Q: What does DFT (r2SCAN) give for a Ga atom (neighbours O at 1.85, 1.85 and 1.88 Å; nearest metal Zn at 2.69 Å; 1.95 Å from the defect) with the most spin in its sphere at an O vacancy (charge +1; the missing O was bonded to 1 In, 1 Ga and 1 Zn; nearest metals Zn at 1.9 Å, Ga at 2.0 Å, In at 2.6 Å, Ga at 2.6 Å and In at 2.9 Å) in InGaZnO4 in the amorphous phase (remark: a learned potential made the glass; it may ionize in a larger cell; this form is never the stable one in HSE06)?
A: The integrated s spin density within the atom's PAW sphere is 0.104 electrons, the α minus β p-electron population in the atom's PAW sphere is 0.112 electrons and the d-orbital spin population in the atom's PAW sphere is 0.007 electrons.